Computed values

1. Na<sub>2</sub>GaH<sub>5</sub> (P4/mmm, #123): PBEsol (remark: without LO-TO splitting) highest Γ-point phonon frequency 1682 cm-1
2. I1 N3 Pb1 (P21/m): PBEsol (remark: without LO-TO splitting) highest Γ-point phonon frequency 2155 cm-1
3. In<sub>2</sub>SeS (P-6m2, #187): rev-vdW-DF2 (remark: without LO-TO splitting) highest Γ-point phonon frequency 269 cm-1
4. FeTlAl (I4mm, #107): PET-OMat-S (machine-learned potential) (remark: without LO-TO splitting) highest Γ-point phonon frequency 299 cm-1
5. Nb<sub>10</sub>W (C2/m, #12): PBEsol (remark: without LO-TO splitting) highest Γ-point phonon frequency 222 cm-1
6. FeCo2Pb (Fm-3m): PBEsol (remark: without LO-TO splitting) highest Γ-point phonon frequency 203 cm-1
7. Ti2FeRuCo2Al2 (P-4m2): PBEsol (remark: without LO-TO splitting) highest Γ-point phonon frequency 422 cm-1
8. MgMnSi (P4/nmm, #129): PBEsol (remark: without LO-TO splitting) highest Γ-point phonon frequency 383 cm-1